First-principles data

compound, method, remark, distance to the nearest Cl atom (at its lowest site) [Å], height above the clean surface's outermost atom (at its lowest site) [Å], Bader charge (at its lowest site) [e], magnitude of its Hirshfeld spin moment (at its lowest site) [μB]
single Sb adatom on Cl-terminated Si(111) (one Cl per surface Si atom), r2SCAN+rVV10, "the adatom is metastable, as it's lower once it enters or rearranges the surface", 3.90, 3.22, 0.04, 2.87